Simulation summary

Crystal, Symmetry, System, Method, off-diagonal share of the phonon thermal conductivity at 300 K from r2SCAN Boltzmann transport with one atomic species assigned a different mass [%], Relative weight of four-phonon processes in the scattering of heat-conducting phonons at 300 K after changing the mass of one atomic species (r2SCAN Boltzmann transport) [%], Phonon MFP at 50% κL accumulation at 300 K from the r2SCAN BTE with the atomic mass of one element modified [nm], "a-axis lattice thermal conductivity κ_lat at 300 K with mass substitution on one element (r2SCAN, phonon BTE) [W/m-K]", Phonon thermal conductivity along the b axis at T = 300 K from r²SCAN Boltzmann transport calculations with the mass of one atomic species modified [W/m-K], "κL along c at 300 K (r2SCAN BTE, mass of one atomic species changed) [W/m-K]"
InAl2N3, P6_3mc, "temperature: 300, mass of: In, mass: 27.0", "Boltzmann equation in r2SCAN, with In's mass set to 27", 0.00, 3.0, 160.1, 129.68, 129.68, 75.73
ordered Mg0.5Hg0.5SnP2, I-4, "temperature: 300, mass of: Hg, mass: 112.4", "Boltzmann equation in r2SCAN+rVV10, with Hg's mass set to 112.4", 1.07, 23.4, 173.5, 6.00, 6.00, 5.47
Cu2BeSnTe4, I-4, "temperature: 300, mass of: Be, mass: 65.4", "Boltzmann equation in r2SCAN, with Be's mass set to 65.4", 0.96, 12.8, 108.7, 8.87, 8.87, 7.63
Mg2AlAsN4, Pmn2_1, "temperature: 300, mass of: As, mass: 31.0", "Boltzmann equation in r2SCAN, with As's mass set to 31", 0.42, 2.2, 179.0, 88.49, 59.11, 82.82
AgMg2InS4, Pmn2_1, "temperature: 300, mass of: Ag, mass: 63.5", "Boltzmann equation in r2SCAN, with Ag's mass set to 63.5", 4.54, 21.3, 93.7, 3.82, 3.05, 3.55
NdHfSbO6, P312, "temperature: 300, grain: 20, mass of: Hf, mass: 122.0", "Boltzmann equation in r2SCAN, with Hf's mass set to 122", 2.67, 4.1, 34.0, 7.99, 7.99, 5.91
MgCd4Se5, I-4, "temperature: 300, grain: 20, mass of: Mg, mass: 112.4", "Boltzmann equation in r2SCAN+rVV10, with Mg's mass set to 112.4", 2.61, 35.2, 152.2, 6.21, 6.21, 5.15
CdGa4As4S, R3m, "temperature: 300, mass of: Cd, mass: 65.4", "Boltzmann equation in r2SCAN, with Cd's mass set to 65.4", 0.69, 12.4, 150.9, 23.19, 23.19, 13.47